We ran rev-vdW-DF2 on a two-dimensional (2D) nanosheet of SnGePCl [Pmn21] (1L nanosheet) and found that its EA is 4.63 eV. We ran PBE on the (0 1 0) surface plane of Ga3AlP2As2 [Cm] (film 9.8 angstroms in thickness) and found that its EA is 4.38 eV. We ran LDA on the (1 1 0) surface plane of Na2Te (disodium telluride) [Fm-3m] (film 10.4 angstroms in thickness) and found that its EA is 2.92 eV. When a two-dimensional (2D) nanosheet of Bi3SbAs2Se3Te6 is calculated with rVV10 (remark: doubtful), the EA is 5.06 eV. We ran PBE on the (10-10) surface plane of KAlMo2O8 (potassium aluminium molybdate) [P-3m1] (film 9.7 angstroms in thickness) and found that its EA is 5.74 eV. When a sheet of BiSb3Se3Te3 is calculated with PBEsol+D3(BJ) (remark: doubtful), the EA is 4.77 eV. When a sheet of Zr3TiSe8 [Pmm2] (2 layers) is calculated with LDA (remark: doubtful), the EA is 5.44 eV. When S substituting for Br in a sheet of LiO4Br (1 in 4) is calculated with HSE06, the EA is 7.96 eV. We ran LDA on a sheet of GaGeTe [R-3m] (2 layers) and found that its EA is 4.13 eV. We ran HSE06@PBE on the (11-20) surface plane of KYS2 [R-3m] (film 4.1 angstroms in thickness) and found that its EA is 1.93 eV. We ran HSE06@PBE on a two-dimensional (2D) nanosheet of Sb2SeTe2 [R3m] (layer count 2) (remark: doubtful) and found that its EA is 4.73 eV. When a two-dimensional (2D) nanosheet of BiSbTe3 is calculated with PBE, the EA is 4.42 eV.